Calculated properties

Al (Fm-3m), under a constant hydrostatic tension of 2 GPa, in tension along [111], other stresses relaxed, stress and strain counted from the hydrostatic state / r2SCAN meta-GGA / bond length d of the most stretched Al–Al pair at a tensile strain of 0% 2.841 Å / bond length d of the most stretched Al–Al pair at a tensile strain of 1% 2.858 Å / bond length d of the most stretched Al–Al pair at a tensile strain of 2.5% 2.883 Å / bond length d of the most stretched Al–Al pair at a tensile strain of 5% 2.926 Å / bond length d of the most stretched Al–Al pair at a tensile strain of 7.5% 2.971 Å / bond length d of the most stretched Al–Al pair at a tensile strain of 10% 3.016 Å
intermetallic PtAl2 (Fm-3m, No. 225), CaF2 prototype, tensile axis ∥ [100], all other σ_ij = 0 / r2SCAN meta-GGA (remark: past the first instability in r2SCAN) / bond length d of the most stretched Al–Al pair at a tensile strain of 10% 3.244 Å / bond length d of the most stretched Al–Al pair at a tensile strain of 12.5% 3.318 Å / bond length d of the most stretched Al–Al pair at a tensile strain of 15% 3.392 Å / bond length d of the most stretched Al–Al pair at a tensile strain of 17.5% 3.466 Å / bond length d of the most stretched Al–Al pair at a tensile strain of 20% 3.539 Å / bond length d of the most stretched Al–Al pair at a tensile strain of 22.5% 3.613 Å
Ru2Al3 (I4/mmm), Os2Al3-type structure, in tension along [100], other stresses relaxed / r2SCAN meta-GGA / bond length d of the most stretched Al–Al pair at a tensile strain of 0% 3.076 Å / bond length d of the most stretched Al–Al pair at a tensile strain of 1% 3.106 Å / bond length d of the most stretched Al–Al pair at a tensile strain of 2.5% 3.153 Å / bond length d of the most stretched Al–Al pair at a tensile strain of 5% 3.229 Å / bond length d of the most stretched Al–Al pair at a tensile strain of 7.5% 3.306 Å / bond length d of the most stretched Al–Al pair at a tensile strain of 10% 3.383 Å